1. the transition state of the gas-phase reaction Si(CH3)2(N(CH3)2)2 + Si(OCH3)(OSiH3)3 → Si(CH3)2(OCH3)(N(CH3)2) + Si(OSiH3)3(N(CH3)2), singlet path; second reactant: a molecular model of a methoxy group; surface modeled: silica: ωB97X-D3(BJ) d(Si–N) of the forming bond 1.84 Å, Mayer bond order of the forming Si-N bond 0.81
2. alpha-As2Te3, Al substituting for As, on the 4i site with 6 Te neighbours at a mean 2.88 Å, with the pure elements as reservoirs: r²SCAN+rVV10 with HSE06 band edges (remark: not checked against measurements) defect formation enthalpy with the Fermi energy at midgap -1.21 eV, most stable charge state with the Fermi level at midgap 0.00 e
3. borosilicate glass with four B to 15 Si (modelled as Si30B8O72), reaction B-O + NH3 → B-NH2 + H-O of one molecule with one B-O bond, at one 1.36 Å bond picked as typical, with the attacked B bonded to 3 O, and the leaving O to 1 B and 1 Si at an angle of 143° to the bond: transition-state theory on r²SCAN+rVV10 (remark: not checked against measurements; the glass is a bond-switching model; no tunnelling or back reaction) pre-exponential factor including the ZPE term at 25 °C (log10 of the value in s⁻¹) 15.3, log10 of the reaction rate constant k in s⁻¹ at 400 °C, starting from the molecular precursor state beside the bond 2.3, decadic logarithm of the rate in s⁻¹, normalised per bond, with the dissolved molecules in equilibrium with 1 bar of gas at 400 °C -0.6, pre-exponential factor including the ZPE term at 400 °C (log10 of the value in s⁻¹) 14.0, log10 of the reaction rate constant k in s⁻¹ at 900 °C, starting from the molecular precursor state beside the bond 6.9, decadic logarithm of the rate in s⁻¹, normalised per bond, with the dissolved molecules in equilibrium with 1 bar of gas at 900 °C 1.8
4. gas-phase reaction SiH2F2 → SiHF + HF: r²SCAN+rVV10//PBE0-D3(BJ) (remark: not checked against measurements) enthalpy change for the reaction at 298 K 367.5 kJ/mol
5. low-density non-crystalline InGaZnO4 (mass density 5.24 g/cm³), Ga atom (with a share of the trapped electrons; neighbours O at 1.85, 1.91 and 1.93 Å; nearest metal In at 2.60 Å; 2.54 Å from the defect) at interstitial H (charge -1; as a hydroxyl; nearest metals Ga at 2.5 Å, In at 2.6 Å, In at 2.8 Å, In at 2.8 Å and In at 3.1 Å): LAK ΔSCF on r²SCAN geometries (remark: not checked against measurements; a learned potential made the glass; metals trap two of the electrons, and in HSE06 such forms are almost never as stable as charge +1; without the cell's charged background, about 0.2 eV higher per unit of positive charge) Ga 2p core-level shift (CLS) from the mean Ga binding energy in the pristine film -0.14 eV
6. free pair of neutral potassium and technetium atoms, lowest electronic state found, head-on collision, by centre-of-mass energy: scalar-relativistic MP2 (remark: not checked against measurements; less sure, as one determinant describes the pair poorly) closest-approach distance at 1 eV 2.280 Å
7. Hf(OMe)4 adsorbed on β-Si3N4(0001) with 6.0 F and 6.0 NH per nm², coverage 0.67 per nm², intact: r²SCAN+rVV10 (remark: at best metastable, as a reacted form is lower in r2SCAN+rVV10) Bader net charge on the adsorbed molecule or its fragments 0.04 e, adsorption-induced change in vacuum level, ΔE_vac -0.49 eV
8. free pair of neutral chromium and zirconium atoms, lowest electronic state found, relative to the separate atoms: scalar-relativistic r²SCAN (remark: not checked against measurements) interaction energy ΔE_int at 0.6 Å 902.7 eV, interaction energy ΔE_int at 0.7 Å 525.6 eV, interaction energy ΔE_int at 0.8 Å 298.7 eV
9. an extra Y atom in amorphous Si4O5N2, mean over cells' lowest sites: DD-PBE0 on r²SCAN geometries (remark: not checked against measurements; a learned potential made the glass) transition level (+3/+1) above E_v 2.69 eV
10. Mo(NH3)F2* dissociation to MoF2* + NH3* on β-Mo2N(001) (Mo/N termination): rev-vdW-DF2 (remark: this method puts whole depositions too far uphill; the program warned about an electronic state) reaction energy with each species adsorbed separately -0.03 eV
11. electron-attachment-induced cleavage of vapor-phase GeOBr into neutral GeO and the atomic bromine anion: ωB97M-V//ωB97X-D3(BJ) (remark: not checked against measurements) 0 K thermochemical threshold energy -2.45 eV
12. aqueous B(OH)2-OB(OH)2 + HF2⁻ reaction (B–O cleavage, B2O3 cluster model), 3 further explicit waters, etchant at 1 mol/L, associative path: LC-ωPBE-D3(BJ)/SMD//B3LYP-D4 (remark: this method missed its lab check) effective activation Gibbs energy at 25 °C (maximum rise above the lowest preceding minimum, reactants included) 52.4 kJ/mol, log10 of the reaction rate per bond in 1/s from the Eyring equation at 25 °C with 1 M etchant 3.6
13. amorphous oxide with a metal composition of In:Ga:Zn = 1:3:6, O atom (bonded to 2 Ga and 2 Zn at 1.83 to 2.47 Å), defect-free, quenched sample 4: HSE06 on r²SCAN geometries (remark: such values missed their lab check; a learned potential made the glass) ¹⁷O quadrupole coupling C_Q (eQV_zz/h) 3.60 MHz
14. Ta(NH2)(HF) adsorbed on N-terminated ε-TaN(10-11): rev-vdW-DF2 (remark: this method missed its lab check; some starts fell apart, so it may be short-lived) ΔE_form (ref. Ta(s), HF(g), NH3(g), H2(g)) -1.22 eV
15. one Zn atom filling a single Rh vacancy 2.3 Å beneath the Al/Rh-terminated (110) facet of RhAl: r²SCAN+rVV10 on rescaled rev-vdW-DF2 geometries (remark: the same calculation in rev-vdW-DF2 missed its lab check on pure metals) substitution energy E_sub (Zn on the Rh site, elemental solid reference states) 2.08 eV, segregation energy relative to the equivalent site 4.3 Å below the surface (negative if this site is favored) -0.63 eV
16. monoclinic HfO2, S substituting for O, on the O site with 3 Hf neighbours at a mean 2.08 Å, net spin 1 μB at charge +3 and 0 μB at charge +2: HISS (remark: it has rearranged away from the named sites; one charge is never the lowest (negative U); the host also self-traps holes; such barriers missed their lab check, and real ones can be far lower) classical hole trapping barrier from configuration-coordinate potential energy curves, defect charge +2 before capture 0.00 eV, activation barrier for capture of a hole at charge +2, Marcus model 0.01 eV